Crystal; Space group; Theory; Excess enthalpy over a mechanical mixture of R-3m K3Ag3Sb2 and R-3m Rb3Ag3Sb2 [meV atom⁻¹]
Ag3Rb2KSb2; R-3m; r2SCAN+D3(BJ); 20.78